Calculated properties

BaTiF6 in R-3m by r2SCAN meta-GGA → volume 14 Å³/atom
Zn2La2O5 in Pnma, #62 by HSE06 hybrid DFT → calculated band gap 3.4 eV
Co3HfB2 in P6/mmm, #191 by r2SCAN meta-GGA → density 10.40 g/cm³, cohesive energy 5.98 eV/atom, states at Fermi level 0.327 per eV per atom
Ti2Th2La2TlCsO12 in Pmma, #51 by r2SCAN, for its lowest face → surface energy 0.05 J/m², ionisation energy of the face 3.19 eV
Ag in Pmmm by r2SCAN+rVV10 → net moment 0.0 μB/atom
Sm2LiSbO6 in P21/c, #14 by r2SCAN meta-GGA → shear modulus 62 GPa, Young's modulus 157 GPa
ScTaC2 in Fd-3m by r2SCAN meta-GGA → volume 12 Å³/atom
RhPdO4 in P2/m, #10 by r2SCAN meta-GGA → volume 10 Å³/atom